First-principles data

Crystal  Space group  System  Functional  Remark  Result
ScTaRuFe  F4̄3m  Hf_Ta center, 1-in-8 replacement  PBEsol+DMFT  -  maximum PM-phase persistent d-shell moment 0.114 Bohr magnetons; largest instantaneous d-shell moment m_inst 1.691 Bohr magnetons
WTiMo₂Te₈  P6̄m2  P_Te center (site 1 of 4), 1-in-24 replacement  HISS  -  near-Fermi-level density of states (DOS, window half-width ≈ 0.4 eV) 0.138 states/eV per atom
ScFe₄P₂(001)  P4₂/mnm  d_slab = 3.5 Å  MACE-MPA-0 (machine-learned potential)  -  surface formation energy 2.13 J/m^2
Sn₂Ge₄SeTe₅  Pm  V_Te⁰ center (site 5 of 5), pure-element reservoirs, 48-atom supercell  PBEsol  doubtful  energy of formation 1.42 eV
HfNb₄MoN₆  R3  -  PET-OMat-S (machine-learned potential)  -  elastic modulus C44 180.2 GPa; ν_VRH 0.271
YPd₅Si  P4/mmm  V_Si⁰ center, 28 atoms per supercell  PBEsol  -  near-Fermi-level density of states (DOS, window half-width ≈ 0.4 eV) 0.445 states/eV per atom
V₃Ga₂  P4/mbm  -  r2SCAN  -  cell volume per atom 14.0 Å³/atom
In₃PAs₂  P3m1  V_In⁰ center (site 6 of 6), pure-element reservoirs, 48-atom supercell  PBEsol  doubtful  energy of formation 3.00 eV
Ba₂IrO₄  I4/mmm  Cs_Ba center, doped with 25% cesium  r2SCAN  -  near-Fermi-level density of states (DOS, window half-width ≈ 0.4 eV) 0.566 states/eV per atom
MgSnPAs  Cc  -  PBEsol  -  transverse sound velocity vt of the polycrystalline aggregate 2.443 km s⁻¹; θD from elastic constants 274.2 K
V₆IrRh₃  Amm2  -  MACE-MPA-0 (machine-learned potential)  -  cell volume per atom 13.7 Å³/atom
Y₈ZnAl₂  P1̄  Lu_Y center (next to 2 Al, 10 Y and 1 Zn), 1-in-24 replacement  HSE06  doubtful: it includes the strain energy of another functional's geometry  substitution energy E_sub 0.09 eV
Ti₆PtSn  Pm3̄  V_Pt⁰ center, pure-element reservoirs, 32-atom supercell  r²SCAN+SOC  -  energy of formation 5.74 eV
diamond-cubic germanium  Fd3̄m  Pt_Ge center, 1-in-32 replacement  HSE06  doubtful: a missing or small moment may come from starting with too little spin, or none  calculated energy gap between occupied and unoccupied states 0.000 eV
ordered Ta₀.₄₃₇₅Nb₀.₅₆₂₅  Pm3̄m  V_Ta⁰ center (site 1 of 3), 32 atoms per supercell  rev-vdW-DF2  -  near-Fermi-level density of states (DOS, window half-width ≈ 0.4 eV) 1.206 states/eV per atom
Ga6P4AsSb  Pm  neutral Sb-on-Ga antisite (site 4 of 6), 24-atom cell  HSE06  -  calculated widest DOS gap near the Fermi level EF 0.369 eV; calculated energy gap between occupied and unoccupied states 0.369 eV